{"compound": "TaMo15", "space_group": "Pm-3m", "system": "W substituting for Mo (site 2 of 4), 1 in 30", "method": "DFT (PBEsol)", "substitution energy [eV]": 0.0}
{"compound": "tetragonal Pt₉CuZn₂", "space_group": "P4/mmm, tetragonal", "system": "Ga on the Zn site, 1-in-8 replacement", "method": "r2SCAN meta-GGA", "substitution energy [eV]": -0.2}
{"compound": "trigonal Al₈AsSb₇", "space_group": "P3m1, trigonal", "system": "Se on the Sb site (site 2 of 7), 1-in-21 replacement", "method": "HSE06 hybrid DFT", "remark": "doubtful: it includes the strain energy of another functional's geometry", "substitution energy [eV]": 0.1}
{"compound": "orthorhombic Mg₂SiO₄", "space_group": "Cmc2₁, orthorhombic", "system": "Sc on the Mg site (4-fold site), 1-in-12 replacement", "method": "DFT-LDA", "remark": "doubtful: it includes the strain energy of another functional's geometry", "substitution energy [eV]": 0.8}
{"compound": "hexagonal Ti₆Ga₂C", "space_group": "P-62m, hexagonal", "system": "Ta on the Ti site (14-fold site), 1-in-18 replacement", "method": "r2SCAN meta-GGA", "substitution energy [eV]": 0.3}
{"compound": "rhombohedral Rb₃K₂CuSb₂", "space_group": "R-3m, rhombohedral", "system": "Ba on the Rb site (next to 3 Cu, 4 K, 4 Rb and 3 Sb), 1-in-12 replacement", "method": "r2SCAN meta-GGA", "remark": "doubtful", "substitution energy [eV]": 0.5}
{"compound": "L12 TiPt₃", "space_group": "Pm-3m, cubic", "system": "Al on the Pt site, 1-in-24 replacement", "method": "DFT (PBEsol)", "substitution energy [eV]": 0.3}
{"compound": "trigonal CaZn₂O₃", "space_group": "P3m1, trigonal", "system": "Ga on the Zn site (site 2 of 2), 1-in-8 replacement", "method": "DFT (PBEsol)", "substitution energy [eV]": -0.4}